| Crystal | Symmetry | Case | Theory | Remark | Result |
|---|---|---|---|---|---|
| damiaoite (PtIn$_2$) | - | - | HSE06 | without LO-TO splitting | highest-frequency Γ mode without LO–TO splitting 137 cm^-1 |
| Na2TiCrSe4 | P2/m | - | HSE06 | - | largest atomic spin magnetic moment 3.204 μB |
| CuAuAl$_2$S$_4$ | I-4 | - | PBEsol+U | - | electron effective mass m* 0.19 mₑ |
| ordered Cs$_{0.5}$Rb$_{0.5}$LaO$_2$ | P-6m2 | (0001)-plane biaxial strain: +1.5% | r2SCAN+D3(BJ) | without LO-TO splitting | highest-frequency Γ mode without LO–TO splitting 426 cm^-1 |
| RuGe | Pnma | - | HISS | - | V/N 14.3 Å³/atom |
| TiCo$_2$Al$_2$ | I4/mmm | at 2 gigapascals | EAM (force field) | - | V/N 14.2 Å³/atom |
| CoNi$_5$ | P-62m | - | HSE06 | doubtful: the run may have ended in a false, metastable or unconverged electronic or spin state | density of states N(E) averaged over approximately E$_F$ ± 0.2 eV 0.309 states/eV per atom; spin polarisation of the electronic states near the Fermi level -30.00 %; largest atomic spin magnetic moment 2.294 μB |
| RbNaCdF6 | P312 | +4.5% shear strain between [11-20] and [0001] | HSEsol | doubtful: the cells may differ in a second way, such as a distortion that only some of them made, so their differences needn't come from the stated change | E$_{strain}$ -17.36 meV/atom; shear stress component 0.271 GPa |